Computed values

At the r2SCAN level, the (111) surface of L12 VPd3 (d_slab = 6.6 Å) shows a surface energy γ of 1.63 J m-2.
According to HSE06, the (100) surface of Y4ScSb5 (space group I4/m) (19.1 Å film) (remark: doubtful: it includes the strain energy of another functional's geometry) has a surface energy γ of 0.79 J m-2.